formula, space group, case, functional, remark, result
reaction Co(CO)2(NO)(N2)(g) + e⁻ → Co(CO)2(NO)⁻(g) + N2⁺(g) + e⁻, -, -, B2GP-PLYP-D3(BJ)//ωB97X-D3(BJ), not checked against measurements, thermochemical threshold Eth(0 K) 14.58 eV
N_O in amorphous Ga-Zn oxide (Ga:Zn = 1:1), -, "at an O site originally bonded to Ga at 1.89 Å, Zn at 1.94 Å, Zn at 1.97 Å, Zn at 2.05 Å", DD-PBE0, "a learned potential made the glass; not checked against measurements, and a related check on crystals missed; a single hole may be bound too weakly; one site in one model", effective U parameter (correlation energy) -0.23 eV
P-for-Co substitution at the Σ5 (310)[001] STGB of fluorite CoSi2, -, one solute atom per 0.89 nm², PBEsol, not checked against measurements, "lowest segregation energy, referenced to a substitutional site in bulk CoSi2 (negative values favour segregation) -0.57 eV"
SiHOC(CH3)(CHC(CH3)(O))* → acac* + SiH* on Ru(0001), -, acac: acetylacetonate, optB88-vdW//rev-vdW-DF2, not checked against measurements, ΔrE for separately adsorbed species 0.00 eV
gas-phase reaction InH2Br → InH2 + Br, -, -, a collision-limit estimate on CCSD(T)//PBE0-D3(BJ), not checked against measurements, upper-limit estimate of log10(k∞ / s⁻¹) at T = 200 °C -23.5; upper-limit estimate of log10(k∞ / s⁻¹) at T = 300 °C -16.6; upper-limit estimate of log10(k∞ / s⁻¹) at T = 400 °C -11.8
B2 RuTi, Pm-3m, r2SCAN structure, LAK, -, "ballistic-limit conductance per cross-sectional area, current crossing the (001) plane 0.423 ×10¹⁵ S/m²; ballistic-limit conductance per cross-sectional area, current crossing the (110) plane 0.417 ×10¹⁵ S/m²; ballistic-limit conductance per cross-sectional area, current crossing the (111) plane 0.421 ×10¹⁵ S/m²"
"wurtzite AlN with La on 25% of the cation sites, with the dopants confined to every second basal plane", -, "stress-free, Al36La12N48 cell", HSE06, -, longitudinal acoustic velocity along c (open circuit) 7.88 km s⁻¹
bare (110) face of molybdenum, -, "reaction Mo(CO)6 → Mo(CO)5* + CO* at a full inhibitor layer of butanethiol (bound by BuSH → C4H9S* + ½ H2; 5.9 per nm²), less one molecule per cell,, 1.54 nm² cell", optB88-vdW//r2SCAN+rVV10, "not checked against measurements; the inhibitors move aside, over an unknown barrier", reaction energy from the separated reactants to the adsorbed products -1.23 eV